pristine GaN(10-10), one impact of a neutral 15 eV Ar atom, incident along the normal, aimed at a point 0.1 Å from the middle of the widest gap between the top atoms, on a line that passes 1.64 Å from N at the top and 1.73 Å from Ga 0.3 Å below the top, slab at 0 K, depths below the host's highest atom, negative above it | r2SCAN molecular dynamics (remark: one trajectory, not a mean) | gain in potential energy (at 64.4 fs) 9.24 eV | gain in potential energy (at 84 fs) 9.00 eV | gain in potential energy (at 98.1 fs) 7.88 eV | gain in potential energy (at 112.1 fs) 6.78 eV | gain in potential energy (at 126.1 fs) 5.77 eV | gain in potential energy (at 168.2 fs) 4.90 eV
[Cu(C3H4N2)3(H2O)2]²⁺(aq), square pyramidal, doublet, ligand bound by 3 ring N, protonated at ring N ×3; ligand, in any protonation state: imidazole | ωB97M-V/SMD//B3LYP-D4 with no outer waters | HOMO energy -9.268 eV | LUMO energy (may be a diffuse state) -0.486 eV | continuum solvation energy -670.9 kJ/mol | dipole moment (about the center of mass) 2.04 D
hexagonal lanthanum oxide, interstitial Co atom (Co_i) | HSE06 (remark: a lower state may be missing; less sure for a partly filled d or f shell; r2SCAN misplaces the host's 4f levels; a charge may not be stable; the host's gap may be too narrow; this method missed its lab check) | transition level above valence band (+4/+3) 0.47 eV | transition level below conduction band (+4/+3) 4.76 eV | transition level above valence band (+3/+2) 0.60 eV | transition level below conduction band (+3/+2) 4.63 eV | transition level above valence band (+1/0) 4.24 eV | transition level below conduction band (+1/0) 0.99 eV
TiN (titanium nitride) (Fm-3m), La diffusing by the vacancy mechanism, substituting for Ti, as a complex with a vacant Ti site | RPBE on r2SCAN geometries (remark: the same calculation in r2SCAN missed its lab check) | activation energy of diffusion at a fixed vacancy concentration 2.92 eV
non-crystalline InGaZnO4, In atom (bonded to 5 O; 3.93 Å from the defect) at an O vacancy with one H 2.3 Å away (charge -1; as H on metal; the missing O was bonded to 1 In and 2 Ga; the metals nearest to the vacant site are Ga at 1.5 Å, Zn at 1.6 Å, Zn at 2.3 Å, Ga at 2.5 Å and Ga at 3.0 Å) | HSE06 on r2SCAN geometries (remark: such values missed their lab check, which had only other elements; a learned potential made the glass; metals trap two of the electrons, and in HSE06 such forms are almost never as stable as charge +1) | quadrupole coupling C_Q of ¹¹⁵In 220 MHz
a-ZrO2 on a-Al2O3, Zr atom (bonded to 5 O at 2.00 to 2.13 Å; 2.4 Å from the defect's centre; 0.4 Å into the amorphous ZrO2 from the interface) at an O vacancy (charge 0; 2.0 Å into the amorphous Al2O3 from the interface) in a stack | PBEsol ΔSCF on HSE06 geometries (remark: atoms' shifts narrowly missed their lab check; one small model of the interface) | core-level Zr 3d binding-energy shift (relative to the same atom without the defect) -0.37 eV | initial-state part of the Zr 3d shift (relative to the same atom without the defect) -0.14 eV | final-state (screening) part of the Zr 3d shift (relative to the same atom without the defect) -0.23 eV
GaEt3 adsorbed on bare rutile TiO2(110), coverage 0.87 per nm², reacted: split into GaC4H10 (on O) and C2H5 (on O), 1 Ga-C bond opened | r2SCAN+rVV10 (remark: not checked against measurements; electrons probably enter the slab's conduction band, so it's sensitive to the cell and method; depends on the slab's thickness; other products may be lower) | reactive adsorption energy from the gas (negative if exothermic) -1.94 eV
alpha-Ga2O3 (R-3c), interstitial Zn, charge +2, no free-carrier scattering, 1e20 defects/cm³, averaged over directions | PBEsol (partly with r2SCAN force constants) + T-matrix and Boltzmann transport (remark: the same calculation in r2SCAN missed its lab check on dopants that give free carriers; the defect's scattering is probably a little low) | lattice thermal conductivity at 200 K 18.5 W/(m K) | lattice thermal conductivity at 400 K 9.24 W/(m K) | lattice thermal conductivity at 600 K 6.36 W/(m K)
Nb (Im-3m), Sn on Nb's site at the 1/2⟨111⟩ screw dislocation, Burgers vector 1/2⟨111⟩, line along ⟨111⟩, one defect per 8.5 Å of line | PBEsol (remark: the same calculation in r2SCAN missed its lab check in other metals; only the best place tried, as it's hardly bound or is repelled) | binding energy to the dislocation (positive if they attract) -0.07 eV
tetragonal (P42/nmc) Hf0.5Zr0.5O2 co-doped with 3.12 at.% Mg and 3.12 at.% W (cation basis), zero pressure, one Hf15Zr15MgWO64 SQS | HSE06 on r2SCAN+rVV10 geometries (remark: not checked against measurements) | highest filled level relative to the polar Pca21 phase's (aligned at the anions) -0.16 eV | lowest empty level relative to the polar Pca21 phase's (aligned at the anions) 0.23 eV
the reaction MoBr4* → MoBr3* + Br* on Mo(110) precovered with 10.7 CO per nm², 1.12 nm² cell | RPBE//rev-vdW-DF2 (remark: any barrier to entering the layer is left out) | energy of the transition state relative to the gas-phase reactant 1.08 eV
TiO2 in the rutile structure with Ti partially replaced by Y and P (1 and 1, respectively, in 16 formula units), most stable configuration found, cell and ions fully relaxed, P1 symmetry, ideal rutile axes (a ≤ b) | LDA (remark: the same calculation in r2SCAN+rVV10 missed its lab check; the rutile cell can't hold a distortion that may lower it; the cell is polar, so this may be a frozen ferroelectric's response; undoped rutile TiO2 comes out much too soft) | soft-mode frequency along a 62 cm-1 | soft-mode frequency along b 62 cm-1 | soft-mode frequency along c 77 cm-1 | soft-mode share of the ionic permittivity along a 0.27 | soft-mode share of the ionic permittivity along b 0.20 | soft-mode share of the ionic permittivity along c 0.29
HfSiO4 (I41/amd), Y on Hf's site next to Y on Hf's site, charge 0, spin 1, about C2h symmetry, nucleus: O with 1 Si at 1.61 Å, 1 Y at 2.20 Å and 1 Hf at 2.23 Å, 2.91 Å from the atom with the most spin, mean of 4 alike | r2SCAN on HSE06 geometries (remark: the sign means little, as η is near 1) | quadrupole coupling eQVzz/h of ¹⁷O 2.16 MHz
ZnO (P63mc) with Pb on 6.25% of the Zn sites (2.6×10²¹ cm⁻³), periodic array of neutral dopants, at the undoped r2SCAN lattice, no spin-orbit coupling | HSE06 on r2SCAN geometries (remark: not checked against measurements; one dopant per cell can't show mixed charge states) | number of free carriers per dopant in the host's bands 0.00
non-crystalline In–Ga–Zn oxide with [In]:[Ga]:[Zn] = 1:3:2, Zn atom (bonded to 4 O and 1 H; to 5 O without the defect; 1.96 Å from the defect) at interstitial H (charge -1; as H on metal; nearest metals In at 1.9 Å, Ga at 1.9 Å, Zn at 2.0 Å, Ga at 3.1 Å and Ga at 3.3 Å) | LAK on r2SCAN geometries (remark: such values missed their lab check; a learned potential made the glass; usually not the lowest form at this charge) | quadrupole coupling C_Q of ⁶⁷Zn 19.1 MHz
glassy Hf2Si2O5N2, one triplet O2 molecule, closest guest–host pair O···Hf at 2.16 Å, in one cell's bottleneck centred 1.23 Å from the nearest atom of the glass without the guest | r2SCAN on r2SCAN+rVV10 geometries (remark: not checked against measurements; a learned potential made the glass; bonds of the glass change; the search can miss sites where the gas takes an electron or reacts; for the intact gas, which may also react with the glass; what the saddle joins is unconfirmed; the gas is partly an ion, which semilocal DFT favours; some of the gas's spin passes to the glass; the top is approximate, as no saddle converged) | barrier to permeation (highest point of the easiest path through the glass, relative to the free gas) 2.64 eV | barrier to diffusion (highest point of the easiest path through the glass, relative to the lowest site) 2.83 eV
Al8SbAs7 (F-43m), Mg on Al's site, an ordered alloy, on the 16e site with 3 As + 1 Sb neighbours at a mean 2.49 Å | DD-RSH-CAM (remark: a further charge may be stable; this method missed its lab check) | highest stable charge 0.00 e | lowest stable charge -1 e
C (carbon) (Fd-3m), S–vacancy pair (SC–VC), charge -1, spin 1/2, about D3d symmetry, nucleus: S with 6 C at 1.97 Å, part of the defect and with the most spin | DD-PBE0 on HSE06 geometries | quadrupole coupling eQVzz/h of ³³S -13.4 MHz | net spin on the atom (in its Voronoi cell) 0.166 electrons
α-cristobalite SiO2(101) with 4.9 single silanols per nm², band of the antisymmetric Si-O stretch of O bonded to Ru and two Si (one mode per cell) at the reacting site after the step O-Ru(C5H5)* + H2O → O-Ru(OH)* + CpH (earlier: RuCp2 binds at O-H and loses Cp as CpH), 1.6 nm² cell | PBEsol (remark: not checked against measurements; the product may have lower forms) | infrared intensity (per cell, field normal to the surface) 2.7 km/mol
non-crystalline In–Ga–Zn oxide with [In]:[Ga]:[Zn] = 5:1:3, O atom (bonded to 4 In; to 3 In without the defect; 3.59 Å from the defect) at an O vacancy holding one H (charge -1; as H on metal; the missing O was bonded to 3 In and 1 Zn; nearest metals In at 2.0 Å, In at 2.0 Å, Zn at 2.3 Å, In at 2.5 Å and In at 3.7 Å) | r2SCAN (remark: such values missed their lab check; a learned potential made the glass; it may ionize in a larger cell; metals trap two of the electrons, and in HSE06 such forms are almost never as stable as charge +1) | quadrupole coupling C_Q of ¹⁷O 3.02 MHz | field-gradient asymmetry η 0.69
W (Im-3m), ordered alloy with Nb on 1 of 16 W sites, neutral W15Nb cell of symmetry Pm-3m, in tension along [100], other stresses relaxed | r2SCAN | strain energy (at 15% tensile strain) 311.8 meV/atom | strain energy (at 17.5% tensile strain) 385.6 meV/atom | strain energy (at 18.8% tensile strain) 421.8 meV/atom | strain energy (at 20% tensile strain) 457.0 meV/atom
initially bare Rh(111), after adsorbing 12.1 Br per nm², 0.75 nm² cell | r2SCAN+rVV10 (remark: a rebuilt layer, which a real surface needn't reach; from a provisional projection; r2SCAN+rVV10's magnetism here may be an artefact) | mean Br-Rh ICOHP (added Br bonded to 2 Rh, with at least one of those over 0.6 Å above it) -2.49 eV | mean Br-Rh bond order ICOBI (added Br bonded to 2 Rh, with at least one of those over 0.6 Å above it) 0.42
amorphous ternary oxide containing gallium and zinc in a mole ratio of 2 to 1, O atom (bonded to 2 Ga and 1 Zn; 3.73 Å from the defect) at interstitial H (charge -1; as a hydroxyl; nearest metals Ga at 2.4 Å, Zn at 2.5 Å, Zn at 3.1 Å, Ga at 3.1 Å and Zn at 3.2 Å) | LAK on r2SCAN geometries (remark: such values missed their lab check; a learned potential made the glass; it may ionize in a larger cell; metals trap two of the electrons) | quadrupole coupling C_Q of ¹⁷O 5.09 MHz
Ag (Fm-3m), N trapped at a vacancy, N next to 5 Ag, including the vacancy's formation, N taken from NH3 with release of H2 | PBEsol on rescaled r2SCAN geometries (remark: not checked against measurements; a site further from the vacancy may bind it more) | solution energy (without zero-point energy) 4.96 eV | solution energy (with zero-point energy from r2SCAN) 4.51 eV
gaseous Mo(CO)4(py), name: tetracarbonyl(pyridine)molybdenum | ωB97M-V//ωB97X-D3(BJ) (remark: not checked against measurements; far from the other functionals) | adiabatic ionization energy 6.74 eV
monoclinic ZrO2 (P21/c), Ag on Zr's site, net spin 1 μB at charge +2 and 0 μB at charge +1, in a metastable form at charge +1 | DD-r2SCAN + one-dimensional multiphonon theory with HSE06 coupling (remark: the same atoms are lower as another defect; the host also self-traps holes; from an extrapolated curve; such values missed their lab check badly, and real capture can be far faster) | direct multiphonon capture cross-section at 300 K (hole capture at charge +1) 2e-18 cm²
fluorinated α-Al2O3(0001), with 10.2 F per nm², ligand transfer F* + SiBr4 → Br* + SiFBr3, which hands Br to a top Al atom (originally bonded to 2 O and 2 F), 1.37 nm² cell | r2SCAN+rVV10 (remark: the starting site has a lower form) | zero-point correction to the activation barrier (from the adsorbed state) -0.01 eV | zero-point correction to the transition-state energy (relative to the separated reactants) 0.00 eV | zero-point correction to the adsorption energy before reaction 0.01 eV | zero-point correction to the reaction energy (from the separated reactants to the separated products) 0.00 eV
Ga dangling bond back-bonded to three N atoms near the interface of SiO2 on the polar faces of Al0.25Ga0.75N, 0.6 Å into the Al0.25Ga0.75N from interface 1, the metal face, (0001), of Al0.25Ga0.75N against SiO2, total charge 0, reaction: among the atoms of Ga-H + HF, a step that breaks Ga-H and F-H and forms Al-F and H-H | RPBE + transition-state theory with a kT/h prefactor (remark: one path at one site in one model; a more direct path may be much lower; an end point may not be fully relaxed; not checked against measurements) | log10 of the zero-point-corrected reverse rate per second (at 125 °C) 3.8 | log10 of the zero-point-corrected reverse rate per second (at 400 °C) 7.8
hydrogen-occupied oxygen vacancy (one H) in a-In-Ga-Sn-O, metal atomic ratio In:Ga:Sn = 4:1:1, site mean | DD-PBE0 (remark: a learned potential made the glass; not checked against measurements; some of its traps are shallow in r2SCAN, and may ionise in a larger cell; leaves out sites that trap nothing; at some sites another trap is over 1 eV lower) | transition level below conduction band (+1/-1) -0.60 eV | transition level below conduction band (+1/-1, after any downhill hop at each charge) -0.82 eV
polar orthorhombic (Pca21) ZrO2 with uncompensated vacancies on 1.56% of the O sites, (001) film at 0% biaxial strain, Zr32O63 cell, uniform polarization reversal with the polar and spacer layers swapping roles | PBEsol (remark: not checked against measurements) | switching barrier 43.6 meV per formula unit | energy of the reversed state relative to the start, with the dopants left in place 6.9 meV per formula unit | spontaneous polarization (half the charge switched along c) 55.1 μC/cm²
decomposition of adsorbed SiHCl3 to adsorbed SiHCl2 and adsorbed Cl on silicon-terminated C54 TiSi2(111) with 5.9 preadsorbed iodine atoms per square nanometer, simulation cell of 1.36 nm² in the surface plane | optB88-vdW//rev-vdW-DF2 (remark: the same calculation in rev-vdW-DF2 missed its lab check on clean surfaces' barriers; the layer has a lower arrangement that the search missed; the surface itself rearranges; only an estimate, as no saddle converged; it binds differently on the clean surface) | energy of the transition state less that on the clean surface, both relative to the gas 1.14 eV
AlN (aluminum nitride), O at the N position complexed with Zr at the Al position (ON–ZrAl), net charge -2 e | r2SCAN (remark: such values missed their lab check, which had only other elements) | initial-state Al 2p binding-energy shift from the perfect crystal (one atom 3.2 Å from the defect's centre) -0.94 eV | initial-state Al 2p binding-energy shift from the perfect crystal (one atom 4.7 Å from the defect's centre) -1.21 eV